{"formula": "interstitial O2 molecule in a-InGaZnO of composition In:Ga:Zn = 5:1:3", "xc": "DD-PBE0", "remark": "a learned potential made the glass; not checked against measurements, and a related check on crystals missed", "standard deviation over sites beside voids of the transition level (0/-1) [eV]": 0.40}